Simulation summary

| formula | space group | case | method | remark | result |
|---|---|---|---|---|---|
| HfPd14Al | P4/mmm | neutral Pd vacancy (site 2 of 5), 32-atom cell | HSEsol | - | density of states within about 0.4 eV of the Fermi level 0.676 states/eV per atom |
| cubic Sr2Ca6IrPd | No. 225 | V_Sr (q = 0), simulation box of 30 atoms | hybrid DFT (HSE06) | - | density of states within about 0.4 eV of the Fermi level 0.602 states/eV per atom |
| orthorhombic TiTaRu2 | No. 65 | Hf_Ti (site 2 of 2), on 1 of 6 sublattice sites | hybrid DFT (HSE06) | - | density of states within about 0.4 eV of the Fermi level 0.660 states/eV per atom |
| LaIn2Sn | P4/mmm | Ba substituting for La, 1 in 8 | HSEsol | - | density of states within about 0.4 eV of the Fermi level 0.415 states/eV per atom |
| monoclinic TiAu4 | No. 12 | - | r2SCAN+SOC | - | density of states within about 0.4 eV of the Fermi level 0.685 states/eV per atom |
| Hf2ZnC | P63/mmc | B substituting for C, 1 in 8 | optPBE-vdW | - | density of states within about 0.4 eV of the Fermi level 0.628 states/eV per atom |
| BaCa2Mg2Sn2 | R-3m | Pb substituting for Mg, 1 in 8 | DFT (PBEsol) | - | density of states within about 0.4 eV of the Fermi level 0.321 states/eV per atom |
| Ni2SnAs | Pmmn | In substituting for Sn, 1 in 8 | hybrid DFT (HSE06) | - | density of states within about 0.4 eV of the Fermi level 0.338 states/eV per atom |
| tetragonal Y5Ir4Pd | No. 123 | - | MS-PBEl | - | density of states within about 0.4 eV of the Fermi level 0.469 states/eV per atom |
| monoclinic Al3NAsSb | No. 8 | V_N (q = 0) (site 1 of 2), simulation box of 36 atoms | DFT (PBEsol) | - | density of states within about 0.4 eV of the Fermi level 0.195 states/eV per atom |
| monoclinic La6Au3Cd2Cu10Sn9 | No. 3 | two widely spaced dopants | MS-B86bl | - | density of states within about 0.4 eV of the Fermi level 0.439 states/eV per atom |
| GdMn2Si2 | I4/mmm | - | mBEEF | - | density of states within about 0.4 eV of the Fermi level 0.554 states/eV per atom; spin polarisation near the Fermi level -33.58 %; largest spin moment on one atom 6.855 μB |
| tetragonal CaRhSi | No. 129 | Ni_Si, on 1 of 8 sublattice sites | hybrid DFT (HSE06) | - | density of states within about 0.4 eV of the Fermi level 0.344 states/eV per atom |
| orthorhombic RuIn2BiO8 | No. 65 | - | r2SCAN+D3(BJ) | doubtful: a missing or small moment may come from starting with too little spin, or none | density of states within about 0.4 eV of the Fermi level 0.194 states/eV per atom; spin polarisation near the Fermi level 60.64 %; largest spin moment on one atom 0.642 μB |
| rhombohedral V2Mo2Al3 | No. 166 | Vac_Mo (q = 0), simulation box of 28 atoms | DFT (r2SCAN) | - | density of states within about 0.4 eV of the Fermi level 0.579 states/eV per atom |
| TiMo3S7Se | Pm | neutral S vacancy (site 7 of 7), 24-atom cell | r2SCAN+D3(BJ) | - | density of states within about 0.4 eV of the Fermi level 0.366 states/eV per atom |
| trigonal NbW3Se7Te | No. 156 | - | vdW-DF-cx | - | density of states within about 0.4 eV of the Fermi level 0.279 states/eV per atom |
| MnPd5Si | P4/mmm | neutral Mn-on-Si antisite, 28-atom cell | DFT (r2SCAN) | - | density of states within about 0.4 eV of the Fermi level 0.474 states/eV per atom; spin polarisation near the Fermi level 3.31 %; net spin moment of the cell 21.74 μB; largest spin moment on one atom 4.252 μB |
| orthorhombic GeSi6C | No. 38 | - | SCAN+rVV10 | - | density of states within about 0.4 eV of the Fermi level 0.091 states/eV per atom |
| Zr3TiN4 | P-1 | - | HISS | - | density of states within about 0.4 eV of the Fermi level 0.315 states/eV per atom |
| tetragonal MnFe3Si8 | No. 123 | - | hybrid DFT (HSE06) | - | density of states within about 0.4 eV of the Fermi level 0.202 states/eV per atom; spin polarisation near the Fermi level 16.79 %; largest spin moment on one atom 1.044 μB |
| Mo2Ga2C | P63/mmc | V substituting for Mo, 25% V | DFT-LDA | - | density of states within about 0.4 eV of the Fermi level 0.452 states/eV per atom |
| monoclinic Sr3Mg2In9 | No. 12 | - | SG4 | - | density of states within about 0.4 eV of the Fermi level 0.396 states/eV per atom |
| orthorhombic CaCu2O3 | No. 59 | Bi_Ca, on 1 of 8 sublattice sites | DFT (r2SCAN) | - | density of states within about 0.4 eV of the Fermi level 0.281 states/eV per atom |